We ran PBEsol on Mo₁₀TaTi (space group C2/m) and found that its average DOS within approximately ±0.4 eV of the Fermi level is 0.510 states/eV per atom, its Hill-averaged shear modulus G_H is 111.0 GPa, its VRH Young's modulus is 291.6 GPa, its highest phonon frequency at q = 0 for the cell used in the calculation is 285.0 cm^-1, its excess enthalpy over a mechanical mixture of Cmmm TiMo₅ and Cmmm TaMo₅ is -1.789 meV atom⁻¹ and its Voigt-Reuss-Hill Poisson ratio ν_VRH is 0.313.
When O₄PtZr (space group I4₁md) (cell parameters taken from TiPtO₄) is calculated with r2SCAN (remark: without LO-TO splitting), the highest phonon wavenumber at q = 0 (without LO–TO splitting) is 900 cm^-1.